| formula | symmetry | case | functional | remark | surface formation energy [J/m^2] |
|---|---|---|---|---|---|
| HgPb2Sb2 | R-3m | (10-11) face | r2SCAN+rVV10 | perhaps lowered by a distortion | 0.47 |
| ZrNb5C4 | C2/m | (11-1) face | DFT (r2SCAN) | - | 2.56 |
| PbPo | Fm-3m | (210) surface | DFT (r2SCAN) | - | 0.26 |
| FeSi-type ruthenium monosilicide | - | (221) face | DFT (r2SCAN) | may be polar | 2.49 |
| ZnBe2Te3 | Imm2 | (010) surface | r2SCAN+rVV10 | - | 0.53 |
| NaCd2InTe4 | I-42m | (001) face | DFT (r2SCAN) | - | 0.30 |
| PrPd2Ga | Pnma | (201) face | DFT (r2SCAN) | - | 1.22 |
| HfMoN2 | Pnma | (112) face | DFT (r2SCAN) | - | 2.01 |
| HgCr2O4 | Fd-3m | (311) surface | DFT (r2SCAN) | may be polar | 1.42 |
| Cu2ZnSiTe2S2 | C2 | (120) face | DFT (r2SCAN) | - | 0.40 |
| Ba3SrCa2W2O12 | P1 | (211) face | r2SCAN+rVV10 | - | 1.33 |
| CaAg2 | Imma | (121) face | DFT (r2SCAN) | - | 0.73 |
| Fe2Pt | I41/amd | (114) surface | DFT (r2SCAN) | - | 2.08 |
| NaAlP2S6 | Fdd2 | (101) surface | DFT (r2SCAN) | perhaps lowered by a distortion | 0.33 |
| MgAg6Sn | Pmm2 | (010) face | DFT (r2SCAN) | - | 0.79 |
| Cr3Rh7 | C2/m | (110) surface | DFT (r2SCAN) | - | 2.65 |
| Zr4AgIn3 | I4/mmm | (100) face | DFT (r2SCAN) | - | 1.41 |
| GaAl3As4 | P-43m | (100) face | DFT (r2SCAN) | - | 1.22 |
| chalcopyrite CdGeAs2 | I-42d | (102) surface | r2SCAN+rVV10 | - | 0.72 |
| Ni2MnAl | Fm-3m | (331) surface | DFT (r2SCAN) | - | 2.08 |
| DyFe4Be | P6/mmm | (20-21) surface | DFT (r2SCAN) | - | 2.05 |
| TiTa3N4 | Pm-3m | (310) surface | DFT (r2SCAN) | perhaps lowered by a distortion | 1.63 |
| Tc5Si | C2/m | (11-2) face | DFT (r2SCAN) | - | 2.47 |
| Tc4Al11 | P-1 | (111) surface | DFT (r2SCAN) | - | 1.82 |